We ran RPBE ΔSCF on r2SCAN+rVV10 geometries on a surface Co atom (bonded to 9 Co, and to Ga of the adsorbate; 0.2 Å above the adsorbate-free surface's top heavy atom; one of 3 alike) beside intact adsorbed GaEt3 on uncovered (0001) face of cobalt (adsorbed at a surface density of 1.19 × 10¹⁴ per cm²) (remark: its lab check passed, but had no case like this; its calibration, in a metal, may not carry over; at best metastable, as a reacted form is lower; about the mean of a spin-split line) and found that its binding energy of the Co 2p3/2 photoemission line (zero at the Fermi level, calibrated using one measured line) is 778.13 eV.
When a surface Co atom (bonded to H and 7 Si, and to C of the adsorbate; 0.4 Å below the adsorbate-free surface's top heavy atom) beside reacted InMe3 (split into CH3In (on Co and Si), CH3 (on Co and Si) and CH3 (on Si)) on pristine CoSi2(111) terminated by a complete Si–Co–Si triple layer (adsorbed at a surface density of 0.91 × 10¹⁴ per cm²) is calculated with r2SCAN ΔSCF on r2SCAN+rVV10 geometries (remark: its lab check passed, but had no case like this; its calibration, in a metal, may not carry over; other products may be lower), the binding energy of the Co 2p3/2 photoemission line (zero at the Fermi level, calibrated using one measured line) is 778.39 eV.